Relaxed structures from a DFT study of these cases:
- a 2-atom Sn cluster on Ag(111)
- a single Sn adatom on Ag(111)
- a 3-atom Sn cluster on Ag(111)
- a 4-atom Sn cluster on Ag(111)
- a 5-atom Sn cluster on Ag(111)
- a 6-atom Sn cluster on Ag(111)

They can include metastable forms and reference structures, such as a clean host or a free molecule. Learned potentials proposed many of the starting structures, and made any amorphous part.

A slab (Ag64Sn5), relaxed in r2SCAN+rVV10 with the first 32 atoms held:
69
Lattice="11.5315 0 0 5.7657 9.9866 0 0 0 25.6" pbc="T T F"
Ag 1.441 0.832 2
Ag 4.324 0.832 2
Ag 7.207 0.832 2
Ag 10.09 0.832 2
Ag 2.883 3.329 2
Ag 5.766 3.329 2
Ag 8.649 3.329 2
Ag 11.532 3.329 2
Ag 4.324 5.826 2
Ag 7.207 5.826 2
Ag 10.09 5.826 2
Ag 12.973 5.826 2
Ag 5.766 8.322 2
Ag 8.649 8.322 2
Ag 11.532 8.322 2
Ag 14.414 8.322 2
Ag 2.883 1.664 4.354
Ag 5.766 1.664 4.354
Ag 8.649 1.664 4.354
Ag 11.532 1.664 4.354
Ag 4.324 4.161 4.354
Ag 7.207 4.161 4.354
Ag 10.09 4.161 4.354
Ag 12.973 4.161 4.354
Ag 5.766 6.658 4.354
Ag 8.649 6.658 4.354
Ag 11.532 6.658 4.354
Ag 14.414 6.658 4.354
Ag 7.207 9.154 4.354
Ag 10.09 9.154 4.354
Ag 12.973 9.154 4.354
Ag 15.856 9.154 4.354
Ag 0.014 0.006 6.678
Ag 5.764 0.005 6.675
Ag 8.655 0.006 6.677
Ag 1.453 2.5 6.675
Ag 4.321 2.499 6.673
Ag 7.207 2.503 6.673
Ag 10.101 2.505 6.674
Ag 2.887 4.994 6.673
Ag 5.774 4.99 6.672
Ag 8.653 4.998 6.696
Ag 11.533 4.991 6.672
Ag 4.33 7.491 6.668
Ag 7.206 7.483 6.686
Ag 10.102 7.484 6.686
Ag 12.978 7.491 6.668
Ag 8.653 9.981 6.674
Ag 1.449 0.782 9.03
Ag 4.332 0.778 9.02
Ag 7.216 0.822 9.015
Ag 10.092 0.821 9.014
Ag 2.888 3.339 9.024
Ag 5.795 3.304 9.011
Ag 8.654 3.33 9.023
Ag 11.511 3.305 9.014
Ag 7.223 5.841 9.043
Ag 10.085 5.843 9.04
Ag 4.344 5.878 8.997
Ag 12.963 5.88 8.996
Ag 5.78 8.324 9.02
Ag 8.655 8.303 9.009
Ag 11.531 8.325 9.02
Ag 14.421 8.349 9.004
Sn 1.334 2.299 11.411
Sn 4.423 2.286 11.398
Sn 5.837 4.978 11.389
Sn 11.462 4.992 11.392
Sn 14.416 5.141 11.373

A slab (Ag64Sn5), relaxed in r2SCAN+rVV10 with the first 32 atoms held:
69
Lattice="11.5315 0 0 5.7657 9.9866 0 0 0 25.6" pbc="T T F"
Ag 1.441 0.832 2
Ag 4.324 0.832 2
Ag 7.207 0.832 2
Ag 10.09 0.832 2
Ag 2.883 3.329 2
Ag 5.766 3.329 2
Ag 8.649 3.329 2
Ag 11.532 3.329 2
Ag 4.324 5.826 2
Ag 7.207 5.826 2
Ag 10.09 5.826 2
Ag 12.973 5.826 2
Ag 5.766 8.322 2
Ag 8.649 8.322 2
Ag 11.532 8.322 2
Ag 14.414 8.322 2
Ag 2.883 1.664 4.354
Ag 5.766 1.664 4.354
Ag 8.649 1.664 4.354
Ag 11.532 1.664 4.354
Ag 4.324 4.161 4.354
Ag 7.207 4.161 4.354
Ag 10.09 4.161 4.354
Ag 12.973 4.161 4.354
Ag 5.766 6.658 4.354
Ag 8.649 6.658 4.354
Ag 11.532 6.658 4.354
Ag 14.414 6.658 4.354
Ag 7.207 9.154 4.354
Ag 10.09 9.154 4.354
Ag 12.973 9.154 4.354
Ag 15.856 9.154 4.354
Ag 2.886 -0.001 6.667
Ag 5.759 0.007 6.675
Ag 8.654 0.003 6.673
Ag 11.527 0.005 6.677
Ag 1.45 2.501 6.662
Ag 4.317 2.493 6.685
Ag 7.219 2.499 6.681
Ag 10.092 2.49 6.677
Ag 5.757 4.988 6.681
Ag 8.657 4.984 6.682
Ag 11.533 4.996 6.666
Ag 14.408 4.989 6.685
Ag 4.333 7.498 6.681
Ag 7.203 7.501 6.682
Ag 10.081 7.484 6.696
Ag 12.976 7.481 6.675
Ag 1.453 0.826 8.966
Ag 4.378 0.812 9.037
Ag 7.205 0.829 9.011
Ag 10.043 0.805 9.047
Ag 5.778 3.337 9.014
Ag 11.532 3.342 8.965
Ag 2.937 3.36 9.042
Ag 8.607 3.351 9.039
Ag 4.337 5.832 9.014
Ag 7.213 5.829 9.007
Ag 10.091 5.833 9.048
Ag 12.982 5.882 9.038
Ag 5.764 8.275 9.039
Ag 8.656 8.319 9.048
Ag 11.533 8.323 9.009
Ag 14.411 8.322 9.011
Sn 2.92 1.524 11.313
Sn 10.048 2.637 11.321
Sn 12.871 4.262 11.313
Sn 5.866 9.88 11.321
Sn 12.247 2.076 13.289

A slab (Ag64Sn5), relaxed in r2SCAN+rVV10 with the first 32 atoms held:
69
Lattice="11.5315 0 0 5.7657 9.9866 0 0 0 25.6" pbc="T T F"
Ag 1.441 0.832 2
Ag 4.324 0.832 2
Ag 7.207 0.832 2
Ag 10.09 0.832 2
Ag 2.883 3.329 2
Ag 5.766 3.329 2
Ag 8.649 3.329 2
Ag 11.532 3.329 2
Ag 4.324 5.826 2
Ag 7.207 5.826 2
Ag 10.09 5.826 2
Ag 12.973 5.826 2
Ag 5.766 8.322 2
Ag 8.649 8.322 2
Ag 11.532 8.322 2
Ag 14.414 8.322 2
Ag 2.883 1.664 4.354
Ag 5.766 1.664 4.354
Ag 8.649 1.664 4.354
Ag 11.532 1.664 4.354
Ag 4.324 4.161 4.354
Ag 7.207 4.161 4.354
Ag 10.09 4.161 4.354
Ag 12.973 4.161 4.354
Ag 5.766 6.658 4.354
Ag 8.649 6.658 4.354
Ag 11.532 6.658 4.354
Ag 14.414 6.658 4.354
Ag 7.207 9.154 4.354
Ag 10.09 9.154 4.354
Ag 12.973 9.154 4.354
Ag 15.856 9.154 4.354
Ag 2.88 0.001 6.691
Ag 5.775 0.001 6.691
Ag 1.457 2.506 6.683
Ag 4.328 2.501 6.679
Ag 7.198 2.507 6.685
Ag 10.093 2.494 6.663
Ag 2.9 5.002 6.697
Ag 5.755 5.002 6.699
Ag 8.64 4.994 6.673
Ag 11.546 4.994 6.673
Ag 4.328 7.486 6.685
Ag 7.204 7.482 6.681
Ag 10.093 7.487 6.674
Ag 12.983 7.482 6.681
Ag 5.765 9.982 6.676
Ag 14.421 9.982 6.676
Ag 1.44 0.838 9.027
Ag 4.33 0.827 9.029
Ag 7.216 0.841 9.027
Ag 10.094 0.874 9.027
Ag 2.842 3.298 9.035
Ag 5.814 3.301 9.042
Ag 8.668 3.328 9.008
Ag 11.521 3.328 9.008
Ag 7.261 5.798 9.039
Ag 10.095 5.821 9.001
Ag 12.93 5.797 9.038
Ag 8.676 8.322 9.017
Ag 11.514 8.321 9.017
Ag 5.816 8.367 9.014
Ag 14.374 8.369 9.012
Ag 4.329 5.848 9.075
Sn 4.313 3.933 11.313
Sn 6.002 6.724 11.372
Sn 14.186 6.737 11.369
Sn 15.867 9.286 11.356
Sn 4.32 5.746 13.57

A slab (Ag64Sn5), relaxed in RPBE with the first 32 atoms held:
69
Lattice="11.9102 0 0 5.9551 10.3145 0 0 0 26.4407" pbc="T T F"
Ag 1.488 0.859 2.066
Ag 4.466 0.859 2.066
Ag 7.444 0.859 2.066
Ag 10.421 0.859 2.066
Ag 2.978 3.438 2.066
Ag 5.955 3.438 2.066
Ag 8.933 3.438 2.066
Ag 11.911 3.438 2.066
Ag 4.466 6.017 2.066
Ag 7.444 6.017 2.066
Ag 10.421 6.017 2.066
Ag 13.399 6.017 2.066
Ag 5.955 8.595 2.066
Ag 8.933 8.595 2.066
Ag 11.911 8.595 2.066
Ag 14.887 8.595 2.066
Ag 2.978 1.719 4.497
Ag 5.955 1.719 4.497
Ag 8.933 1.719 4.497
Ag 11.911 1.719 4.497
Ag 4.466 4.298 4.497
Ag 7.444 4.298 4.497
Ag 10.421 4.298 4.497
Ag 13.399 4.298 4.497
Ag 5.955 6.877 4.497
Ag 8.933 6.877 4.497
Ag 11.911 6.877 4.497
Ag 14.887 6.877 4.497
Ag 7.444 9.455 4.497
Ag 10.421 9.455 4.497
Ag 13.399 9.455 4.497
Ag 16.377 9.455 4.497
Ag 0.009 0.011 6.897
Ag 2.976 0.01 6.892
Ag 5.949 0.011 6.887
Ag 1.493 2.584 6.893
Ag 4.452 2.588 6.907
Ag 7.433 2.581 6.887
Ag 10.423 2.574 6.879
Ag 2.976 5.153 6.893
Ag 5.947 5.156 6.892
Ag 8.936 5.152 6.886
Ag 11.92 5.153 6.893
Ag 4.462 7.724 6.897
Ag 7.441 7.739 6.899
Ag 10.429 7.738 6.887
Ag 13.405 7.739 6.88
Ag 14.903 10.307 6.896
Ag 1.5 0.815 9.321
Ag 4.51 0.835 9.33
Ag 7.461 0.853 9.281
Ag 10.404 0.859 9.335
Ag 6 3.417 9.331
Ag 8.925 3.43 9.293
Ag 2.96 3.451 9.334
Ag 11.846 3.458 9.299
Ag 4.514 6.033 9.322
Ag 7.46 6.014 9.298
Ag 10.393 6.036 9.287
Ag 13.352 6.066 9.3
Ag 5.951 8.6 9.305
Ag 8.945 8.588 9.299
Ag 11.916 8.61 9.293
Ag 14.882 8.614 9.336
Sn 11.918 1.693 11.731
Sn 14.916 6.884 11.731
Sn 3.093 1.561 11.767
Sn 4.663 4.279 11.768
Sn 13.276 4.371 11.754

A slab (Ag64Sn5), relaxed in PBEsol with the first 32 atoms held:
69
Lattice="11.467 0 0 5.7335 9.9307 0 0 0 25.4569" pbc="T T F"
Ag 1.433 0.827 1.989
Ag 4.3 0.827 1.989
Ag 7.167 0.827 1.989
Ag 10.034 0.827 1.989
Ag 2.867 3.31 1.989
Ag 5.734 3.31 1.989
Ag 8.601 3.31 1.989
Ag 11.467 3.31 1.989
Ag 4.3 5.793 1.989
Ag 7.167 5.793 1.989
Ag 10.034 5.793 1.989
Ag 12.901 5.793 1.989
Ag 5.734 8.275 1.989
Ag 8.601 8.275 1.989
Ag 11.467 8.275 1.989
Ag 14.333 8.275 1.989
Ag 2.867 1.655 4.33
Ag 5.734 1.655 4.33
Ag 8.601 1.655 4.33
Ag 11.467 1.655 4.33
Ag 4.3 4.138 4.33
Ag 7.167 4.138 4.33
Ag 10.034 4.138 4.33
Ag 12.901 4.138 4.33
Ag 5.734 6.621 4.33
Ag 8.601 6.621 4.33
Ag 11.467 6.621 4.33
Ag 14.333 6.621 4.33
Ag 7.167 9.103 4.33
Ag 10.034 9.103 4.33
Ag 12.9 9.103 4.33
Ag 15.767 9.103 4.33
Ag 0.003 0.005 6.643
Ag 2.869 0.005 6.639
Ag 5.732 0.005 6.636
Ag 1.435 2.486 6.638
Ag 7.162 2.483 6.636
Ag 10.03 2.478 6.628
Ag 2.865 4.964 6.638
Ag 5.731 4.962 6.639
Ag 8.604 4.961 6.643
Ag 11.474 4.962 6.639
Ag 4.298 7.444 6.644
Ag 10.04 7.448 6.644
Ag 12.903 7.455 6.628
Ag 14.34 9.928 6.636
Ag 4.289 2.49 6.653
Ag 7.164 7.451 6.654
Ag 7.178 0.823 8.947
Ag 11.402 3.323 8.949
Ag 12.858 5.845 8.949
Ag 1.439 0.783 8.964
Ag 4.348 0.802 8.975
Ag 10.003 0.82 8.976
Ag 2.847 3.324 8.981
Ag 5.781 3.285 8.975
Ag 8.593 3.304 8.963
Ag 4.343 5.812 8.965
Ag 7.178 5.789 8.967
Ag 10.01 5.808 8.961
Ag 5.729 8.28 8.976
Ag 8.611 8.271 8.968
Ag 11.47 8.287 8.964
Ag 14.326 8.308 8.976
Sn 2.989 1.463 11.324
Sn 11.408 1.578 11.292
Sn 4.529 4.13 11.324
Sn 12.765 4.218 11.312
Sn 14.372 6.712 11.291

A slab (Ag64Sn5), relaxed in RPBE with the first 32 atoms held:
69
Lattice="11.9102 0 0 5.9551 10.3145 0 0 0 26.4407" pbc="T T F"
Ag 1.488 0.859 2.066
Ag 4.466 0.859 2.066
Ag 7.444 0.859 2.066
Ag 10.421 0.859 2.066
Ag 2.978 3.438 2.066
Ag 5.955 3.438 2.066
Ag 8.933 3.438 2.066
Ag 11.911 3.438 2.066
Ag 4.466 6.017 2.066
Ag 7.444 6.017 2.066
Ag 10.421 6.017 2.066
Ag 13.399 6.017 2.066
Ag 5.955 8.595 2.066
Ag 8.933 8.595 2.066
Ag 11.911 8.595 2.066
Ag 14.887 8.595 2.066
Ag 2.978 1.719 4.497
Ag 5.955 1.719 4.497
Ag 8.933 1.719 4.497
Ag 11.911 1.719 4.497
Ag 4.466 4.298 4.497
Ag 7.444 4.298 4.497
Ag 10.421 4.298 4.497
Ag 13.399 4.298 4.497
Ag 5.955 6.877 4.497
Ag 8.933 6.877 4.497
Ag 11.911 6.877 4.497
Ag 14.887 6.877 4.497
Ag 7.444 9.455 4.497
Ag 10.421 9.455 4.497
Ag 13.399 9.455 4.497
Ag 16.377 9.455 4.497
Ag 2.978 0.003 6.881
Ag 5.943 0.01 6.888
Ag 8.942 0.005 6.887
Ag 11.907 0.01 6.895
Ag 1.497 2.583 6.881
Ag 4.456 2.577 6.901
Ag 7.461 2.584 6.893
Ag 10.428 2.571 6.895
Ag 8.944 5.144 6.894
Ag 14.881 5.149 6.901
Ag 5.947 5.152 6.886
Ag 11.913 5.156 6.881
Ag 4.48 7.748 6.893
Ag 10.409 7.729 6.905
Ag 13.402 7.721 6.888
Ag 7.438 7.752 6.894
Ag 4.517 0.843 9.338
Ag 1.503 0.855 9.268
Ag 7.437 0.855 9.289
Ag 5.973 3.449 9.29
Ag 8.897 3.457 9.34
Ag 11.913 3.453 9.268
Ag 4.485 6.026 9.29
Ag 7.452 6.021 9.284
Ag 10.423 6.026 9.332
Ag 13.41 6.068 9.338
Ag 5.954 8.555 9.34
Ag 8.942 8.592 9.332
Ag 11.911 8.596 9.287
Ag 14.88 8.592 9.289
Ag 10.37 0.83 9.359
Ag 3.038 3.473 9.355
Sn 2.997 1.582 11.682
Sn 10.405 2.721 11.689
Sn 13.291 4.382 11.682
Sn 6.07 10.229 11.689
Sn 12.654 2.147 13.683

A slab (Ag64Sn5), relaxed in PBEsol with the first 32 atoms held:
69
Lattice="11.467 0 0 5.7335 9.9307 0 0 0 25.4569" pbc="T T F"
Ag 1.433 0.827 1.989
Ag 4.3 0.827 1.989
Ag 7.167 0.827 1.989
Ag 10.034 0.827 1.989
Ag 2.867 3.31 1.989
Ag 5.734 3.31 1.989
Ag 8.601 3.31 1.989
Ag 11.467 3.31 1.989
Ag 4.3 5.793 1.989
Ag 7.167 5.793 1.989
Ag 10.034 5.793 1.989
Ag 12.901 5.793 1.989
Ag 5.734 8.275 1.989
Ag 8.601 8.275 1.989
Ag 11.467 8.275 1.989
Ag 14.333 8.275 1.989
Ag 2.867 1.655 4.33
Ag 5.734 1.655 4.33
Ag 8.601 1.655 4.33
Ag 11.467 1.655 4.33
Ag 4.3 4.138 4.33
Ag 7.167 4.138 4.33
Ag 10.034 4.138 4.33
Ag 12.901 4.138 4.33
Ag 5.734 6.621 4.33
Ag 8.601 6.621 4.33
Ag 11.467 6.621 4.33
Ag 14.333 6.621 4.33
Ag 7.167 9.103 4.33
Ag 10.034 9.103 4.33
Ag 12.9 9.103 4.33
Ag 15.767 9.103 4.33
Ag 2.872 0 6.631
Ag 5.729 0.006 6.639
Ag 8.605 0.002 6.637
Ag 11.463 0.005 6.64
Ag 1.444 2.489 6.624
Ag 4.296 2.479 6.648
Ag 7.179 2.485 6.644
Ag 10.036 2.476 6.64
Ag 5.726 4.961 6.645
Ag 8.608 4.957 6.645
Ag 11.469 4.969 6.631
Ag 14.329 4.963 6.648
Ag 12.904 7.441 6.639
Ag 4.309 7.457 6.644
Ag 7.164 7.459 6.645
Ag 10.026 7.443 6.66
Ag 1.446 0.829 8.916
Ag 11.475 3.32 8.916
Ag 4.357 0.808 8.986
Ag 7.167 0.827 8.959
Ag 9.986 0.8 8.997
Ag 2.929 3.346 8.992
Ag 5.75 3.319 8.962
Ag 8.563 3.335 8.986
Ag 4.316 5.802 8.962
Ag 7.177 5.798 8.952
Ag 10.04 5.799 8.995
Ag 12.913 5.851 8.986
Ag 5.736 8.23 8.987
Ag 8.609 8.278 8.995
Ag 11.47 8.277 8.953
Ag 14.334 8.275 8.959
Sn 2.917 1.516 11.24
Sn 9.983 2.624 11.248
Sn 12.806 4.249 11.24
Sn 5.83 9.815 11.248
Sn 12.179 2.066 13.225

A slab (Ag64Sn6), relaxed in r2SCAN+rVV10 with the first 32 atoms held:
70
Lattice="11.5315 0 0 5.7657 9.9866 0 0 0 25.6" pbc="T T F"
Ag 1.441 0.832 2
Ag 4.324 0.832 2
Ag 7.207 0.832 2
Ag 10.09 0.832 2
Ag 2.883 3.329 2
Ag 5.766 3.329 2
Ag 8.649 3.329 2
Ag 11.532 3.329 2
Ag 4.324 5.826 2
Ag 7.207 5.826 2
Ag 10.09 5.826 2
Ag 12.973 5.826 2
Ag 5.766 8.322 2
Ag 8.649 8.322 2
Ag 11.532 8.322 2
Ag 14.414 8.322 2
Ag 2.883 1.664 4.354
Ag 5.766 1.664 4.354
Ag 8.649 1.664 4.354
Ag 11.532 1.664 4.354
Ag 4.324 4.161 4.354
Ag 7.207 4.161 4.354
Ag 10.09 4.161 4.354
Ag 12.973 4.161 4.354
Ag 5.766 6.658 4.354
Ag 8.649 6.658 4.354
Ag 11.532 6.658 4.354
Ag 14.414 6.658 4.354
Ag 7.207 9.154 4.354
Ag 10.09 9.154 4.354
Ag 12.973 9.154 4.354
Ag 15.856 9.154 4.354
Ag 0.004 0.001 6.694
Ag 2.886 0.001 6.693
Ag 1.446 2.492 6.669
Ag 4.318 2.504 6.677
Ag 7.211 2.498 6.669
Ag 10.103 2.504 6.678
Ag 5.759 5.001 6.677
Ag 8.662 5 6.678
Ag 11.545 5.001 6.684
Ag 14.407 5 6.685
Ag 4.332 7.494 6.67
Ag 7.211 7.492 6.694
Ag 10.088 7.495 6.669
Ag 12.976 7.48 6.686
Ag 11.535 9.976 6.677
Ag 14.418 9.976 6.677
Ag 1.445 0.815 9.037
Ag 4.326 0.833 9.019
Ag 10.096 0.832 9.024
Ag 7.211 0.851 9.001
Ag 2.909 3.304 9.016
Ag 5.784 3.322 9.001
Ag 8.638 3.322 9.004
Ag 11.511 3.305 9.009
Ag 4.36 5.818 9.014
Ag 7.21 5.83 9.024
Ag 10.06 5.819 9.009
Ag 5.785 8.333 9.034
Ag 8.636 8.333 9.037
Ag 11.523 8.358 9.016
Ag 14.426 8.357 9.014
Ag 12.977 5.828 9.089
Sn 1.428 2.388 11.42
Sn 3.069 4.884 11.441
Sn 11.341 4.883 11.437
Sn 4.424 7.547 11.416
Sn 9.988 7.531 11.42
Sn 12.971 7.707 11.441

A slab (Ag64Sn6), relaxed in r2SCAN+rVV10 with the first 32 atoms held:
70
Lattice="11.5315 0 0 5.7657 9.9866 0 0 0 25.6" pbc="T T F"
Ag 1.441 0.832 2
Ag 4.324 0.832 2
Ag 7.207 0.832 2
Ag 10.09 0.832 2
Ag 2.883 3.329 2
Ag 5.766 3.329 2
Ag 8.649 3.329 2
Ag 11.532 3.329 2
Ag 4.324 5.826 2
Ag 7.207 5.826 2
Ag 10.09 5.826 2
Ag 12.973 5.826 2
Ag 5.766 8.322 2
Ag 8.649 8.322 2
Ag 11.532 8.322 2
Ag 14.414 8.322 2
Ag 2.883 1.664 4.354
Ag 5.766 1.664 4.354
Ag 8.649 1.664 4.354
Ag 11.532 1.664 4.354
Ag 4.324 4.161 4.354
Ag 7.207 4.161 4.354
Ag 10.09 4.161 4.354
Ag 12.973 4.161 4.354
Ag 5.766 6.658 4.354
Ag 8.649 6.658 4.354
Ag 11.532 6.658 4.354
Ag 14.414 6.658 4.354
Ag 7.207 9.154 4.354
Ag 10.09 9.154 4.354
Ag 12.973 9.154 4.354
Ag 15.856 9.154 4.354
Ag 5.766 0.006 6.682
Ag 8.659 0.006 6.682
Ag 1.447 2.5 6.686
Ag 4.33 2.509 6.679
Ag 7.213 2.51 6.684
Ag 10.095 2.509 6.679
Ag 2.896 4.992 6.679
Ag 5.783 5.003 6.694
Ag 8.642 5.003 6.694
Ag 11.529 4.992 6.679
Ag 4.338 7.488 6.685
Ag 7.213 7.479 6.694
Ag 10.087 7.488 6.685
Ag 12.979 7.487 6.682
Ag 5.778 9.984 6.679
Ag 8.646 9.984 6.679
Ag 4.328 0.839 9.023
Ag 7.215 0.819 9.01
Ag 10.103 0.84 9.022
Ag 1.449 0.862 9.035
Ag 2.87 3.321 9.036
Ag 5.762 3.292 9.022
Ag 8.67 3.292 9.023
Ag 11.561 3.321 9.035
Ag 4.29 5.84 9.022
Ag 10.14 5.84 9.023
Ag 12.98 5.825 9.024
Ag 11.555 8.335 9.01
Ag 14.407 8.335 9.01
Ag 5.744 8.359 9.023
Ag 8.686 8.359 9.023
Ag 7.217 5.831 9.097
Sn 4.233 4.108 11.411
Sn 10.206 4.11 11.411
Sn 7.221 9.28 11.41
Sn 7.22 3.955 11.451
Sn 5.594 6.771 11.451
Sn 8.843 6.77 11.453

A slab (Ag64Sn6), relaxed in r2SCAN+rVV10 with the first 32 atoms held:
70
Lattice="11.5315 0 0 5.7657 9.9866 0 0 0 25.6" pbc="T T F"
Ag 1.441 0.832 2
Ag 4.324 0.832 2
Ag 7.207 0.832 2
Ag 10.09 0.832 2
Ag 2.883 3.329 2
Ag 5.766 3.329 2
Ag 8.649 3.329 2
Ag 11.532 3.329 2
Ag 4.324 5.826 2
Ag 7.207 5.826 2
Ag 10.09 5.826 2
Ag 12.973 5.826 2
Ag 5.766 8.322 2
Ag 8.649 8.322 2
Ag 11.532 8.322 2
Ag 14.414 8.322 2
Ag 2.883 1.664 4.354
Ag 5.766 1.664 4.354
Ag 8.649 1.664 4.354
Ag 11.532 1.664 4.354
Ag 4.324 4.161 4.354
Ag 7.207 4.161 4.354
Ag 10.09 4.161 4.354
Ag 12.973 4.161 4.354
Ag 5.766 6.658 4.354
Ag 8.649 6.658 4.354
Ag 11.532 6.658 4.354
Ag 14.414 6.658 4.354
Ag 7.207 9.154 4.354
Ag 10.09 9.154 4.354
Ag 12.973 9.154 4.354
Ag 15.856 9.154 4.354
Ag 10.102 2.504 6.642
Ag 2.897 -0.001 6.673
Ag 5.799 0.019 6.703
Ag 8.633 0.013 6.704
Ag 1.439 2.493 6.681
Ag 4.33 2.496 6.668
Ag 7.211 2.476 6.704
Ag 2.888 4.996 6.693
Ag 5.775 4.976 6.69
Ag 8.641 5.01 6.655
Ag 11.527 4.993 6.681
Ag 7.184 7.476 6.703
Ag 10.097 7.503 6.673
Ag 12.976 7.495 6.669
Ag 15.846 7.506 6.69
Ag 5.776 9.972 6.655
Ag 10.154 0.864 8.929
Ag 8.708 3.368 8.929
Ag 1.465 0.824 9.012
Ag 4.301 0.79 9.001
Ag 2.903 3.326 9.021
Ag 5.74 3.311 9.03
Ag 11.61 3.374 9.024
Ag 4.324 5.825 9.009
Ag 10.095 5.849 9.012
Ag 12.981 5.844 9.021
Ag 8.616 8.303 9.005
Ag 11.483 8.323 9.001
Ag 14.386 8.308 9.03
Ag 7.197 5.822 9.076
Ag 5.758 8.315 9.077
Ag 7.301 0.886 9.325
Sn 10.194 2.557 11.309
Sn 7.334 3.874 11.341
Sn 15.671 9.407 11.341
Sn 5.291 1.567 11.453
Sn 12.652 8.791 11.452
Sn 7.947 1.259 12.919

A slab (Ag64Sn6), relaxed in RPBE with the first 32 atoms held:
70
Lattice="11.9102 0 0 5.9551 10.3145 0 0 0 26.4407" pbc="T T F"
Ag 1.488 0.859 2.066
Ag 4.466 0.859 2.066
Ag 7.444 0.859 2.066
Ag 10.421 0.859 2.066
Ag 2.978 3.438 2.066
Ag 5.955 3.438 2.066
Ag 8.933 3.438 2.066
Ag 11.911 3.438 2.066
Ag 4.466 6.017 2.066
Ag 7.444 6.017 2.066
Ag 10.421 6.017 2.066
Ag 13.399 6.017 2.066
Ag 5.955 8.595 2.066
Ag 8.933 8.595 2.066
Ag 11.911 8.595 2.066
Ag 14.887 8.595 2.066
Ag 2.978 1.719 4.497
Ag 5.955 1.719 4.497
Ag 8.933 1.719 4.497
Ag 11.911 1.719 4.497
Ag 4.466 4.298 4.497
Ag 7.444 4.298 4.497
Ag 10.421 4.298 4.497
Ag 13.399 4.298 4.497
Ag 5.955 6.877 4.497
Ag 8.933 6.877 4.497
Ag 11.911 6.877 4.497
Ag 14.887 6.877 4.497
Ag 7.444 9.455 4.497
Ag 10.421 9.455 4.497
Ag 13.399 9.455 4.497
Ag 16.377 9.455 4.497
Ag 1.489 2.577 6.887
Ag 4.448 2.589 6.89
Ag 7.444 2.578 6.868
Ag 10.44 2.589 6.89
Ag 5.937 5.168 6.89
Ag 8.951 5.168 6.891
Ag 11.923 5.164 6.909
Ag 14.875 5.165 6.909
Ag 4.468 7.736 6.887
Ag 7.444 7.739 6.902
Ag 10.42 7.736 6.888
Ag 13.399 7.721 6.909
Ag 5.958 10.313 6.902
Ag 8.93 10.313 6.902
Ag 11.91 10.293 6.89
Ag 14.888 10.293 6.891
Ag 1.489 0.845 9.324
Ag 4.463 0.857 9.294
Ag 7.444 0.881 9.268
Ag 10.425 0.857 9.294
Ag 3.008 3.417 9.326
Ag 5.973 3.427 9.268
Ag 8.914 3.427 9.268
Ag 11.879 3.417 9.327
Ag 4.5 6.001 9.326
Ag 7.444 6.021 9.294
Ag 10.388 6 9.327
Ag 5.967 8.602 9.325
Ag 8.921 8.602 9.325
Ag 11.908 8.632 9.327
Ag 14.891 8.632 9.327
Ag 13.399 6.017 9.408
Sn 1.49 2.511 11.756
Sn 3.142 5.063 11.84
Sn 11.749 5.063 11.841
Sn 4.526 7.769 11.756
Sn 10.365 7.77 11.756
Sn 13.401 7.924 11.841

A slab (Ag64Sn6), relaxed in PBEsol with the first 32 atoms held:
70
Lattice="11.467 0 0 5.7335 9.9307 0 0 0 25.4569" pbc="T T F"
Ag 1.433 0.827 1.989
Ag 4.3 0.827 1.989
Ag 7.167 0.827 1.989
Ag 10.034 0.827 1.989
Ag 2.867 3.31 1.989
Ag 5.734 3.31 1.989
Ag 8.601 3.31 1.989
Ag 11.467 3.31 1.989
Ag 4.3 5.793 1.989
Ag 7.167 5.793 1.989
Ag 10.034 5.793 1.989
Ag 12.901 5.793 1.989
Ag 5.734 8.275 1.989
Ag 8.601 8.275 1.989
Ag 11.467 8.275 1.989
Ag 14.333 8.275 1.989
Ag 2.867 1.655 4.33
Ag 5.734 1.655 4.33
Ag 8.601 1.655 4.33
Ag 11.467 1.655 4.33
Ag 4.3 4.138 4.33
Ag 7.167 4.138 4.33
Ag 10.034 4.138 4.33
Ag 12.901 4.138 4.33
Ag 5.734 6.621 4.33
Ag 8.601 6.621 4.33
Ag 11.467 6.621 4.33
Ag 14.333 6.621 4.33
Ag 7.167 9.103 4.33
Ag 10.034 9.103 4.33
Ag 12.9 9.103 4.33
Ag 15.767 9.103 4.33
Ag 1.433 2.478 6.634
Ag 4.29 2.487 6.641
Ag 7.167 2.482 6.634
Ag 10.043 2.487 6.641
Ag 5.724 4.971 6.641
Ag 8.609 4.971 6.641
Ag 4.304 7.45 6.634
Ag 10.03 7.45 6.634
Ag 11.466 9.92 6.641
Ag 14.335 9.92 6.641
Ag 0 -0.001 6.65
Ag 2.866 -0.001 6.65
Ag 11.476 4.97 6.652
Ag 14.324 4.971 6.653
Ag 7.167 7.448 6.65
Ag 12.9 7.436 6.653
Ag 7.167 0.844 8.948
Ag 5.747 3.302 8.948
Ag 8.586 3.302 8.947
Ag 1.433 0.804 8.978
Ag 4.298 0.826 8.973
Ag 10.036 0.826 8.973
Ag 2.892 3.282 8.971
Ag 11.442 3.282 8.972
Ag 4.336 5.784 8.971
Ag 7.167 5.796 8.974
Ag 9.997 5.785 8.972
Ag 5.753 8.286 8.979
Ag 8.58 8.287 8.978
Ag 11.456 8.311 8.971
Ag 14.344 8.311 8.971
Ag 12.9 5.792 9.058
Sn 1.435 2.332 11.331
Sn 4.426 7.521 11.33
Sn 9.906 7.524 11.33
Sn 3.056 4.855 11.38
Sn 11.277 4.856 11.381
Sn 12.9 7.667 11.38
